{"formula": "rock-salt Al₀.₆₇Sc₀.₃₃N with 18.8% Ti substitution and 6.25% compensating cation vacancies (both per cation site)", "case": "stress-free, one quasi-random Al20Sc16Ti9N48 cell", "xc": "PBEsol", "remark": "not checked against measurements", "lattice parameter a [Å]": 4.247}
{"formula": "Al", "sg": "Fm-3m", "experimental value": "a = 4.05 Å (fcc, 298 K, X-ray diffraction)", "xc": "r²SCAN", "lattice parameter a [Å]": 3.9947}
{"formula": "SrTiO₃–BaTiO₃ perovskite superlattice with (111) orientation", "case": "1 and 1 cation planes in turn, stress-free, space group R3m, pseudocubic axes a ≤ b ≤ c", "xc": "LDA", "remark": "not checked against measurements", "lattice parameter a [Å]": 3.903, "b lattice parameter [Å]": 3.903, "c [Å]": 3.903, "volume per formula unit [Å^3]": 59.45, "average M–X–M angle between connected octahedra [deg]": 175.9}
{"formula": "layered hexagonal phase of AlN with a lutetium cation fraction of 33.3%, constrained to stay flat", "case": "clamped to the wurtzite phase's (0001) plane at -3% biaxial strain, one quasi-random Al32Lu16N48 cell", "xc": "PBEsol", "remark": "not checked against measurements", "lattice parameter a [Å]": 3.218, "lattice parameter c [Å]": 4.959}
{"formula": "B1-phase GaN with Ca occupying 16.7% and Ta occupying 8.33% of cation sites", "case": "stress-free, one quasi-random Ga36Ca8Ta4N48 cell", "xc": "LDA", "remark": "not checked against measurements", "lattice parameter a [Å]": 4.389}
{"formula": "zinc blende AlN with Cr on 8.33% of the cation sites", "case": "stress-free, one quasi-random Al44Cr4N48 cell", "xc": "r2SCAN+rVV10", "remark": "not checked against measurements", "lattice parameter a [Å]": 4.378}
{"formula": "A15 Zr₃Hg", "experimental value": "a = 5.558 Å (β-W type)", "xc": "r²SCAN", "lattice parameter a [Å]": 5.583}
{"formula": "LaCuAl₃", "sg": "I4mm", "xc": "r²SCAN", "lattice parameter a [Å]": 4.286, "c [Å]": 10.671}
{"formula": "CsCl-type osmium monosilicide", "experimental value": "a = 2.96 Å (B2)", "xc": "RPBE", "lattice parameter a [Å]": 2.9697}
{"formula": "layered hexagonal phase of ZnO with a magnesium cation fraction of 33.3%, constrained to stay flat", "case": "clamped to the wurtzite phase's (0001) plane at +1% biaxial strain, one quasi-random Zn32Mg16O48 cell", "xc": "r2SCAN+rVV10", "remark": "not checked against measurements", "lattice parameter a [Å]": 3.271, "lattice parameter c [Å]": 4.609}
{"formula": "polar orthorhombic (Pca21) ZrO2 with Sr on 6.25% of the cation sites and compensating vacancies on 3.12% of the O sites", "case": "(111) film at 0% biaxial strain, one quasi-random Zr30Sr2O62 cell", "xc": "PBEsol", "remark": "not checked against measurements", "lattice parameter a [Å]": 5.277, "unit-cell parameter b [Å]": 5.057, "lattice parameter c [Å]": 5.123}
{"formula": "polar orthorhombic (Pca21) HfO2 with Sr on 6.25% of the cation sites and compensating vacancies on 3.12% of the O sites", "case": "(001) film at -2% biaxial strain, one quasi-random Hf30Sr2O62 cell", "xc": "PBEsol", "remark": "not checked against measurements", "lattice parameter a [Å]": 5.149, "unit-cell parameter b [Å]": 4.922, "lattice parameter c [Å]": 5.163}